Sr2BiVO6 in Cmc21, No. 36 | HSE06 | calculated band gap: 4.18 eV
SiSe (silicon monoselenide) in Pnma, No. 62 | vdW-DF-cx | density: 4.24 g/cm³ | energy above competing phases: 130 meV/atom | states at Fermi level: 0.03 per eV per atom